* ordered Cd₀.₅Zn₀.₅S in #156: DFT-PBEsol G_H 23.46 GPa, Hill Young's modulus E_H 63.12 GPa, elastic tensor component C11 96.64 GPa, elastic tensor component C12 52.36 GPa, elastic tensor component C13 47.18 GPa
* Nb₃Mo₃PtAl in #25: PET-MAD-S 1.6 (machine-learned potential) G_H 97.37 GPa, Hill Young's modulus E_H 248.6 GPa
* CrMnS2 in P4/mmm: SevenNet-l3i5 (machine-learned potential) G_H 34.89 GPa, Hill Young's modulus E_H 90.70 GPa, elastic tensor component C11 118.8 GPa, elastic tensor component C12 64.99 GPa, elastic tensor component C13 40.50 GPa, elastic tensor component C33 150.3 GPa
* ordered Mg₀.₇₅Zn₀.₂₅O in #221: MACE-MPA-0 (machine-learned potential) G_H 99.90 GPa, Hill Young's modulus E_H 247.1 GPa, energy per atom referenced to the R3̄m structure -6.78 meV/atom